First-principles data

Formula & Space group & Case & Functional & Result \\
\hline
NbMo & Pm-3m & no spin & r²SCAN & energy of formation -0.13 eV/atom \\
SnAuY$_{2}$ & Amm2, no. 38 & - & derived from r²SCAN, and from the RPA on the lowest face (on RPBE's orbitals, with r²SCAN's relaxation) & ratio of shear modulus times atomic spacing to surface energy by the RPA 11.8 \\